Ga2NP (space group Pmc2_1, orthorhombic) / PBEsol / average volume per atom: 15.3 Å³ per atom
Ag3BrCl2Te6 (space group P1, triclinic), at a pressure of 3 GPa / PBEsol / average volume per atom: 25.2 Å³ per atom
C2GaNb4P (space group P-6m2, hexagonal), at a pressure of 4.5 GPa / PBEsol / average volume per atom: 13.5 Å³ per atom
Co2O4PdSi (space group Fmm2, orthorhombic), +1.5% equibiaxial strain in (001) / PBEsol / average volume per atom: 11.4 Å³ per atom
intermetallic La4ZnAg5 (space group Amm2, orthorhombic) / r2SCAN / average volume per atom: 26.0 Å³ per atom
F (space group I4/m, tetragonal) / vdW-DF-cx / average volume per atom: 15.8 Å³ per atom
intermetallic Ta7Ni (space group I4/mmm, tetragonal) / PET-MAD-S 1.6 (machine-learned potential) / average volume per atom: 17.1 Å³ per atom
intermetallic FeCo7 (space group P4/mmm, tetragonal) / MEAM (force field) / average volume per atom: 11.2 Å³ per atom